Calculated properties

1. Ga2Mg6N [#225]: DFT (LDA) density of states within about 0.2 eV of the Fermi level 0.429 states/eV per atom
2. FeLaGe3 [#107], -2.25% biaxial strain parallel to (001), zero out-of-plane strain: r²SCAN+SOC density of states within about 0.2 eV of the Fermi level 0.453 states/eV per atom, energy relative to the unstrained cell 15.38 meV/atom, mean in-plane stress, positive in tension -6.207 GPa
3. Sc2Co [I4/mcm]: MS-B86bl density of states within about 0.2 eV of the Fermi level 1.156 states/eV per atom
4. B2 CoAl [Pm-3m], +3.6% shear strain between [110] and [001]: DFT (PBEsol) density of states within about 0.2 eV of the Fermi level 0.483 states/eV per atom, mean Fermi velocity 3.072 10⁵ m/s, energy relative to the unstrained cell 6.989 meV/atom, shear stress 5.523 GPa
5. NiSn [P63/mmc], on the lattice of PtSn: HISS density of states within about 0.2 eV of the Fermi level 0.401 states/eV per atom, spin polarisation near the Fermi level -3.95 %, largest spin moment on one atom 0.174 μB
6. Ag, uniaxial [111] strain of +0.8%: hybrid DFT (HSE06) density of states within about 0.2 eV of the Fermi level 0.234 states/eV per atom, mean Fermi velocity 16.20 10⁵ m/s
7. W3Ta2Hf [#164], keeping the TiTa2W3 lattice: DFT (r2SCAN) density of states within about 0.2 eV of the Fermi level 0.914 states/eV per atom, Drude plasma energy (mean over directions) 6.416 eV, Drude plasma energy (in the basal plane) 6.638 eV, Drude plasma energy (along c) 5.948 eV, resistivity times mean free path, ρλ (mean over directions) 7.158 10⁻¹⁶ Ω m², resistivity times mean free path, ρλ (in the basal plane) 6.768 10⁻¹⁶ Ω m²
8. Sc2O [P63mc]: LDA (VWN) density of states within about 0.2 eV of the Fermi level 0.900 states/eV per atom
9. VTiSi2 [#31]: DFT (PBEsol) density of states within about 0.2 eV of the Fermi level 0.649 states/eV per atom, shear modulus (Hill average) 105.8 GPa, Young's modulus (Hill average) 263.4 GPa, Poisson's ratio (Hill average) 0.244, longitudinal speed of sound in a polycrystal 8.148 km/s, transverse speed of sound in a polycrystal 4.739 km/s
10. AlIn [#11], keeping the InSn lattice: DFT (r2SCAN) density of states within about 0.2 eV of the Fermi level 0.447 states/eV per atom, mean Fermi velocity 10.08 10⁵ m/s, Drude plasma energy (mean over directions) 8.326 eV, resistivity times mean free path, ρλ (mean over directions) 8.912 10⁻¹⁶ Ω m²
11. Cu2Mo [#227], keeping the MoNi2 lattice: DFT (r2SCAN) density of states within about 0.2 eV of the Fermi level 0.770 states/eV per atom, Drude plasma energy (mean over directions) 4.492 eV
12. α-WP2, under +1.8% shear between [100] and [010]: hybrid DFT (HSE06) density of states within about 0.2 eV of the Fermi level 0.185 states/eV per atom
13. B11 TiAg [P4/nmm], +2.4% uniaxial strain along [110], other dimensions held: DFT (LDA) density of states within about 0.2 eV of the Fermi level 0.483 states/eV per atom, mean Fermi velocity 3.750 10⁵ m/s
14. Ga6PdNd [#123]: DFT (PBEsol) density of states within about 0.2 eV of the Fermi level 1.195 states/eV per atom, spin polarisation near the Fermi level 73.43 %, largest spin moment on one atom 3.147 μB
15. ScMgSi2 [#123], keeping the MgScGe2 lattice: HISS density of states within about 0.2 eV of the Fermi level 0.385 states/eV per atom
16. TaNb2Ge6 [C222]: r²SCAN+SOC density of states within about 0.2 eV of the Fermi level 0.365 states/eV per atom
17. ZrTiZn4 [F-43m], +2.25% biaxial strain in the (001) plane: DFT (PBEsol) density of states within about 0.2 eV of the Fermi level 0.714 states/eV per atom, spin polarisation near the Fermi level -25.28 %, largest spin moment on one atom 1.117 μB, energy relative to the unstrained cell 10.19 meV/atom, mean in-plane stress, positive in tension 4.573 GPa
18. Ru3Nb2Ti [#123]: BEEF-vdW density of states within about 0.2 eV of the Fermi level 1.025 states/eV per atom
19. Nb4Se3S [#187]: HSE12s+SOC (remark: doubtful: the average over energy may be far from the value at the Fermi level itself, and can even change the other way) density of states within about 0.2 eV of the Fermi level 0.419 states/eV per atom
20. In3Cu2 [#164], keeping the Ni2In3 lattice: WC density of states within about 0.2 eV of the Fermi level 0.351 states/eV per atom
21. alpha-Rh2As: DFT (LDA) density of states within about 0.2 eV of the Fermi level 0.344 states/eV per atom, mean Fermi velocity 8.085 10⁵ m/s
22. In2V6N [#225]: WC density of states within about 0.2 eV of the Fermi level 0.975 states/eV per atom
23. Nb3Ta4Mo [P4/mmm]: optB88-vdW density of states within about 0.2 eV of the Fermi level 1.290 states/eV per atom
24. SnAuLa [#194]: hybrid DFT (HSE06) density of states within about 0.2 eV of the Fermi level 0.372 states/eV per atom
25. CuAgLaSr [#216], keeping the CaLaAgCu lattice: hybrid DFT (HSE06) density of states within about 0.2 eV of the Fermi level 0.663 states/eV per atom, mean Fermi velocity 4.478 10⁵ m/s
26. CdPt2Mg [#139]: DFT (PBEsol) density of states within about 0.2 eV of the Fermi level 0.268 states/eV per atom, mean Fermi velocity 10.14 10⁵ m/s, shear modulus (Hill average) 63.03 GPa, Young's modulus (Hill average) 166.5 GPa, elastic constant C11 215.1 GPa, elastic constant C12 116.0 GPa
27. InZnLa4 [#123]: DFT (PBEsol) density of states within about 0.2 eV of the Fermi level 1.289 states/eV per atom, shear modulus (Hill average) 15.36 GPa, Young's modulus (Hill average) 40.32 GPa, elastic constant C11 56.74 GPa, elastic constant C12 37.68 GPa, elastic constant C13 29.90 GPa
28. CrAsS4 [#12]: DFT (r2SCAN) density of states within about 0.2 eV of the Fermi level 0.374 states/eV per atom, spin polarisation near the Fermi level 57.37 %, largest spin moment on one atom 2.647 μB
29. PtSr2P [#38]: BEEF-vdW density of states within about 0.2 eV of the Fermi level 0.692 states/eV per atom, mean Fermi velocity 2.660 10⁵ m/s
30. Ru4RhPt [P-6m2]: DFT (r2SCAN) density of states within about 0.2 eV of the Fermi level 1.048 states/eV per atom, Drude plasma energy (mean over directions) 7.138 eV, Drude plasma energy (in the basal plane) 7.609 eV, Drude plasma energy (along c) 6.085 eV, resistivity times mean free path, ρλ (mean over directions) 5.311 10⁻¹⁶ Ω m², resistivity times mean free path, ρλ (in the basal plane) 4.854 10⁻¹⁶ Ω m²
31. HfHgTe2 [R-3m]: SCAN density of states within about 0.2 eV of the Fermi level 0.168 states/eV per atom, mean Fermi velocity 4.014 10⁵ m/s
32. NiPdGeSi [#31]: DFT (LDA) (remark: doubtful) density of states within about 0.2 eV of the Fermi level 0.272 states/eV per atom